Simulation summary

| compound | system | functional | remark | thermochemical onset at 0 K [eV] |
|---|---|---|---|---|
| gas-phase dissociative ionization e⁻ + dmbd → CH3C(CH2)C(CH)CH3⁺ (rearranged) + H + 2 e⁻ | parent molecule: 2,3-dimethyl-1,3-butadiene | r2SCAN-D4//ωB97X-D3(BJ) | - | 10.75 |
| the gas-phase dissociative ionization e⁻ + SnBr2 → SnBr + Br⁺ + 2 e⁻ | - | CCSD(T)//ωB97X-D3(BJ) | not checked against measurements | 14.97 |
| appearance of Cl⁺ from gaseous PClBr2 under electron impact (co-products: PBr2 + 2 e⁻) | - | CCSD(T)//ωB97X-D3(BJ) | not checked against measurements | 16.05 |
| gas-phase ion-pair formation e⁻ + SnMe2F2 → SnMeF2⁻ + CH3⁺ + e⁻ | - | PBE0-D3(BJ)//ωB97X-D3(BJ) | not checked against measurements | 10.09 |
| gas-phase negative ion formation via e⁻ + SF5Cl → SF5 + Cl⁻ | - | B2GP-PLYP-D3(BJ)//ωB97X-D3(BJ) | not checked against measurements | -1.17 |
| dissociative ionization of gaseous InCl2(NC4H8) by electron impact to give InCl2, rearranged NC4H8⁺ and 2 outgoing electrons | ligand: pyrrolidino | ωB97M-V//ωB97X-D3(BJ) | not checked against measurements | 7.51 |
| I⁻ + SnClI2⁺ ion-pair channel of gas-phase SnClI3 under electron impact | - | r2SCAN-D4//ωB97X-D3(BJ) | not checked against measurements | 7.25 |
| the gas-phase ion-pair formation e⁻ + Hf(OtBu)4 → Hf(OtBu)3⁺ + OtBu⁻ + e⁻ | - | PBE0-D3(BJ)//ωB97X-D3(BJ) | not checked against measurements | 9.00 |
| dissociative (e,2e) ionization of gas-phase V(SH)2 to SH⁺ and neutral V(SH) | - | r2SCAN-D4//ωB97X-D3(BJ) | not checked against measurements | 13.70 |
| the gas-phase dissociative electron attachment e⁻ + W(OH) → W⁻ + OH | - | r2SCAN-D4//ωB97X-D3(BJ) | not checked against measurements; includes a large, rough spin-orbit shift; a ground state's spin is unsure | 3.33 |
| gas-phase dissociative electron attachment e⁻ + styrene → C8H7 (SMILES [CH]=Cc1ccccc1) + H⁻ | - | ωB97M-V//ωB97X-D3(BJ) | not checked against measurements | 3.97 |
| electron-attachment-induced NH3 loss from gas-phase W(CO)3(NH3) giving W(CO)3⁻ | - | ωB97M-V//ωB97X-D3(BJ) | not checked against measurements | -0.08 |